- Si (Fd-3m), in uniaxial strain normal to (100), lateral lattice held: r2SCAN meta-GGA volume change (at 18% tensile strain) 18.0 %, volume change (at 21% tensile strain) 21.0 %, volume change (at 24% tensile strain) 24.0 %, volume change (at 27% tensile strain) 27.0 %, volume change (at 30% tensile strain) 30.0 %, volume change (at 33% tensile strain) 33.0 %